{"compound": "Co2Cu", "space_group": "P-3m1", "method": "r²SCAN", "quadrupole coupling size (Cu) [MHz]": 2.44, "highest NQR line (Cu) [MHz]": 1.22}